With DFT (r2SCAN), we obtain for Sr2NiGa5Si (Cmcm, #63) a density of 5.63 g/cm³, an energy above competing phases of 49 meV/atom, a cohesive energy of 3.50 eV/atom and a states at Fermi level of 0.34 per eV per atom. With r²SCAN+U, we obtain for CuMnRh2O5 (P-6m2, #187) a density of 6.65 g/cm³ and an energy above competing phases of 52 meV/atom. With DFT (r2SCAN), we obtain for TlCa3N3 (P4/mmm) a density of 5.11 g/cm³, an energy above competing phases of 164 meV/atom, a cohesive energy of 3.82 eV/atom and a states at Fermi level of 0.24 per eV per atom. Calculations on Ag2InSbO6 (P-1) with r²SCAN+rVV10 yield a density of 7.03 g/cm³, an energy above competing phases of 34 meV/atom, a cohesive energy of 4.00 eV/atom and a states at Fermi level of 0.19 per eV per atom. Calculations on Zn5Fe5GaGeS16 (P1) with DFT (r2SCAN) yield a density of 3.50 g/cm³ and a cohesive energy of 3.59 eV/atom. With DFT (r2SCAN), we obtain for BaZrP2 (P4/nmm, #129) a density of 4.18 g/cm³, a cohesive energy of 4.97 eV/atom and a states at Fermi level of 0.048 per eV per atom. With r²SCAN+rVV10, we obtain for CoRhBi (P63/mmc, #194) a density of 13.07 g/cm³, an energy above competing phases of 467 meV/atom, a cohesive energy of 4.12 eV/atom and a states at Fermi level of 0.77 per eV per atom. With r²SCAN+rVV10, we obtain for Y2Cu4As5 (I4/mmm, #139) (no spin) a density of 6.94 g/cm³, a cohesive energy of 4.36 eV/atom and a states at Fermi level of 0.247 per eV per atom. With DFT (r2SCAN), we obtain for Sr3LaWN5 (P21/c, #14) a density of 5.93 g/cm³, an energy above competing phases of 50 meV/atom and a cohesive energy of 5.33 eV/atom. With DFT (r2SCAN), we obtain for Li2VMo3N6 (P6322, #182) a density of 6.52 g/cm³, an energy above competing phases of -40 meV/atom, a cohesive energy of 5.37 eV/atom and a states at Fermi level of 0.11 per eV per atom. Calculations on Nb2HgZn2Al2Si2 (Cmcm, #63) with DFT (r2SCAN) yield a density of 7.14 g/cm³, a cohesive energy of 3.93 eV/atom and a states at Fermi level of 0.213 per eV per atom. With r²SCAN+U, we obtain for ZrTiO3 (P21, #4) a density of 5.69 g/cm³ and an energy above competing phases of 63 meV/atom. Calculations on CuInZrTe4 (Pm, #6) with r²SCAN+rVV10 yield a density of 6.15 g/cm³, an energy above competing phases of 63 meV/atom and a cohesive energy of 3.83 eV/atom. Calculations on Ta2MnCoRu4 (P4/mmm) with DFT (r2SCAN) yield a density of 12.63 g/cm³, an energy above competing phases of 67 meV/atom, a cohesive energy of 6.40 eV/atom and a states at Fermi level of 0.88 per eV per atom. With DFT (r2SCAN), we obtain for Ag4Cu5O10 (P-1, #2) a density of 6.49 g/cm³, an energy above competing phases of 44 meV/atom and a states at Fermi level of 0.39 per eV per atom. With r²SCAN+rVV10, we obtain for Zn2SnO3(CO3) (P21/m, #11) a density of 4.85 g/cm³, an energy above competing phases of 159 meV/atom and a cohesive energy of 4.74 eV/atom. Calculations on Mn14CoGe (Pm-3m, #221) with DFT (r2SCAN) yield a density of 6.48 g/cm³, an energy above competing phases of 57 meV/atom, a cohesive energy of 3.39 eV/atom and a states at Fermi level of 0.67 per eV per atom. Calculations on HgZn2O3 (P21) with r²SCAN+rVV10 yield a density of 8.14 g/cm³, an energy above competing phases of 21 meV/atom and a cohesive energy of 3.35 eV/atom. Calculations on Sb2S (P-3m1, #164) with r²SCAN+D4 yield a density of 5.52 g/cm³, an energy above competing phases of 69 meV/atom and a states at Fermi level of 0.04 per eV per atom. With DFT (r2SCAN), we obtain for ScNi3H (P63/mmc, #194) a density of 7.14 g/cm³, an energy above competing phases of 51 meV/atom, a cohesive energy of 4.41 eV/atom and a states at Fermi level of 0.08 per eV per atom. With DFT (r2SCAN), we obtain for sodium orthoborate (Cmcm, #63) a density of 2.59 g/cm³, an energy above competing phases of 41 meV/atom and a cohesive energy of 4.66 eV/atom. Calculations on La3Rh2Pt (P21/m, #11) (no spin) with DFT (r2SCAN) yield a density of 9.06 g/cm³, a cohesive energy of 5.69 eV/atom and a states at Fermi level of 0.462 per eV per atom. Calculations on KNiO2 (P21/c, #14) with r²SCAN+U yield a density of 4.61 g/cm³. With DFT (r2SCAN), we obtain for FeGaGe2 (P4/nmm) a density of 6.71 g/cm³, an energy above competing phases of 185 meV/atom, a cohesive energy of 3.69 eV/atom and a states at Fermi level of 0.34 per eV per atom.